{"formula": "monoclinic In4Se5S", "sg": "C2/m", "xc": "r²SCAN+rVV10", "bulk modulus B [GPa]": 49}